Calculations on PdCo₃GeSi₃ (space group No. 6) with GGA-PBE yield a mean distance d_avg of the 10 nearest atoms from the Co site of 2.546 angstrom.
With GGA-PBE, we obtain for the cobalt nickel silicide CoNi₃Si₄ (space group No. 6) a mean distance d_avg of the 10 nearest atoms from the Co site of 2.475 angstrom.
With GGA-PBEsol, we obtain for the platinum cobalt nickel silicide PtCoNi₂Si₄ (space group No. 6) a mean distance d_avg of the 10 nearest atoms from the Co site of 2.500 angstrom.
With GGA-PBEsol, we obtain for RhPtCo₃Al₁₀ intermetallic (space group No. 6) a mean distance d_avg of the 10 nearest atoms from the Co site of 2.494 angstrom.
With GGA-PBEsol, we obtain for Pt₃CoSiGe₃ (space group No. 6) a mean distance d_avg of the 10 nearest atoms from the Co site of 2.615 angstrom.